r2SCAN meta-GGA gives orthorhombic ScAu3(100) [Pmmn] (7.2 Å film) a surface energy of 1.09 J/m².